Computed values

## SrPtPdO6 (space group P312, No. 149)
r2SCAN meta-GGA results
cell volume per atom: 14.0 A^3/atom

## lithium azide (space group C2/m, No. 12), Mg substitutional on Li, 1 in 12
HSE06 hybrid DFT results
calculated largest spacing between adjacent energy levels near the Fermi level: 4.348 eV
calculated ε(lowest unoccupied) − ε(highest occupied): 0.000 eV

## Mg5MnS6 (space group C2/m, No. 12)
PBEsol+U results
maximum local spin moment: 4.558 μ_B

## Sc4ZrNi2Bi (space group Fmmm), Sn substituting for Bi, 1 in 4
optPBE-vdW results
remark: doubtful: it includes the strain energy of another functional's geometry
energy of substitution: -0.09 eV

## ScCoZn (space group P31m), neutral H interstitial, 27-atom cell
optPBE-vdW results
N(E) within ~0.4 eV of EF: 0.733 states/eV per atom

## Ca2MgPAs (space group Cmc2_1, No. 36), neutral As on the P site, 30-atom cell, from the pure elements
HSE06 hybrid DFT results
remark: doubtful: it includes the strain energy of another functional's geometry
formation enthalpy: -0.07 eV

## In3GaS4Te2 (space group Cm), As substituting for S (site 4 of 4), 1 in 12
DFT (PBEsol) results
N(E) within ~0.4 eV of EF: 0.149 states/eV per atom

## HfTa2Al2 (space group P4/mbm, No. 127), (100) surface plane, 10.7 Å film
HSE06 hybrid DFT results
remark: doubtful: it includes the strain energy of another functional's geometry
specific surface energy: 2.76 J/m²

## Ba2H2Br3Cl (space group Pm)
HSE06 hybrid DFT results
remark: doubtful: it includes the strain energy of another functional's geometry
mixing energy relative to BaHBr2 and BaHCl2 in the P2/m structure: 7.179 meV atom⁻¹

## CuGa2AsS2 (space group I-4m2, No. 119), Ge substitutional on Ga, 1 in 10
DFT (PBEsol) results
remark: doubtful: the moment doesn't fit the electron count, so bands are partly filled on this k-mesh
589 nm reflectivity: 31.74 %
refractive index n (λ = 589 nm): 3.417
optical constant k at λ = 589 nm: 0.716
refractive index n (λ = 193 nm): 1.662
optical constant k at λ = 193 nm: 2.497

## KBa3Ru2O9 (space group P-3m1)
HSE06 hybrid DFT results
remark: not the ground state
N(E) within ~0.4 eV of EF: 0.255 states/eV per atom
spin polarization near the Fermi level: 99.24 %
maximum local spin moment: 1.425 μ_B

## Pd3InAs (space group P1, No. 1), neutral In monovacancy (site 1 of 2), 30-atom cell, from the pure elements
PET-OMat-S (machine-learned potential) results
formation enthalpy: 1.68 eV